DFT results

1. MgVP₂O₇ (C2): r2SCAN+U (remark: has imaginary modes) most imaginary phonon frequency -25 cm-1, highest phonon frequency 1234 cm-1, highest longitudinal phonon frequency at gamma 1234 cm-1
2. Dion–Jacobson layered perovskite CsSr₂Nb₃O₁₀: r²SCAN (remark: has imaginary modes) most imaginary phonon frequency -172 cm-1, highest phonon frequency 944 cm-1
3. BiAlO₃ (R3m): r²SCAN (remark: has imaginary modes) most imaginary phonon frequency -94 cm-1, highest phonon frequency 763 cm-1, highest longitudinal phonon frequency at gamma 694 cm-1
4. LiSrBS₃ (Pnma): r²SCAN (remark: has imaginary modes) most imaginary phonon frequency -65 cm-1, highest phonon frequency 869 cm-1, highest longitudinal phonon frequency at gamma 869 cm-1
5. RbCa2Ta3O10 (P4/mmm): r²SCAN (remark: has imaginary modes) most imaginary phonon frequency -224 cm-1, highest phonon frequency 1013 cm-1
6. BaVO3 (Pm-3m): r2SCAN+U (remark: has imaginary modes) most imaginary phonon frequency -430 cm-1
7. InHfF5 (P21/c): r²SCAN (remark: has imaginary modes) most imaginary phonon frequency -13 cm-1, highest phonon frequency 636 cm-1
8. TaRu₃ (P6₃/mmc): r²SCAN (remark: has imaginary modes) most imaginary phonon frequency -14 cm-1, highest phonon frequency 233 cm-1
9. TaSe₄ (P4/mcc): r²SCAN (remark: has imaginary modes) most imaginary phonon frequency -49 cm-1, highest phonon frequency 226 cm-1
10. Zn₂Sn₃O₈ (C2/m): r²SCAN (remark: has imaginary modes) most imaginary phonon frequency -44 cm-1, highest phonon frequency 697 cm-1, highest longitudinal phonon frequency at gamma 689 cm-1
11. Cu₂FeF₉ (P3̄m1): r2SCAN+U (remark: has imaginary modes) most imaginary phonon frequency -78 cm-1, highest phonon frequency 646 cm-1, highest longitudinal phonon frequency at gamma 636 cm-1
12. AgInMoO₅ (C2/c): r²SCAN (remark: has imaginary modes) most imaginary phonon frequency -89 cm-1, highest phonon frequency 916 cm-1
13. WTe₂ (tungsten ditelluride) (P6̄m2): r2SCAN+rVV10 (remark: has imaginary modes) most imaginary phonon frequency -7 cm-1, highest phonon frequency 247 cm-1
14. SrBi₅O₉ (P1): r2SCAN+rVV10 (remark: has imaginary modes) most imaginary phonon frequency -68 cm-1, highest phonon frequency 669 cm-1, highest longitudinal phonon frequency at gamma 663 cm-1
15. CaAgGaF6 (P-31c): r²SCAN (remark: has imaginary modes) most imaginary phonon frequency -21 cm-1, highest phonon frequency 540 cm-1, highest longitudinal phonon frequency at gamma 540 cm-1
16. CsMoO₂F₃ (Imma): r²SCAN (remark: has imaginary modes) most imaginary phonon frequency -40 cm-1, highest phonon frequency 1019 cm-1, highest longitudinal phonon frequency at gamma 1018 cm-1
17. CaAg(SeO₄)₂ (C2/m): r²SCAN (remark: has imaginary modes) most imaginary phonon frequency -62 cm-1, highest phonon frequency 949 cm-1, highest longitudinal phonon frequency at gamma 949 cm-1
18. ordered Sr₁.₅Ca₀.₅Ge (Ibam): r²SCAN (remark: has imaginary modes) most imaginary phonon frequency -24 cm-1, highest phonon frequency 234 cm-1
19. Na3MgHP2O8 (P-1): r²SCAN (remark: has imaginary modes) most imaginary phonon frequency -475 cm-1, highest phonon frequency 1573 cm-1, highest longitudinal phonon frequency at gamma 1573 cm-1
20. La₂CoScO₆ (Fm3̄m): r2SCAN+U (remark: has imaginary modes) most imaginary phonon frequency -198 cm-1, highest phonon frequency 813 cm-1
21. Ge₃Te₂Se (Pmmn): r2SCAN+rVV10 (remark: has imaginary modes) most imaginary phonon frequency -98 cm-1, highest phonon frequency 201 cm-1, highest longitudinal phonon frequency at gamma 179 cm-1
22. Ga₂(SO₄)(TeO₃)(OH)₂ (P2₁/m): r2SCAN+rVV10 (remark: has imaginary modes) most imaginary phonon frequency -37 cm-1, highest phonon frequency 3699 cm-1, highest longitudinal phonon frequency at gamma 3699 cm-1
23. YAuO₃ (Pbcm): r²SCAN (remark: has imaginary modes) most imaginary phonon frequency -19 cm-1, highest phonon frequency 715 cm-1, highest longitudinal phonon frequency at gamma 714 cm-1
24. BaAg₂GeF₈ (P2/m): r²SCAN (remark: has imaginary modes) most imaginary phonon frequency -11 cm-1, highest phonon frequency 637 cm-1, highest longitudinal phonon frequency at gamma 635 cm-1